First-principles data

Q: What does WC give for the (100) facet of ordered Ga0.2Al0.8P0.2Sb0.8 in #44 (4.3 Å film)?
A: The calculated direct band gap is 1.641 eV.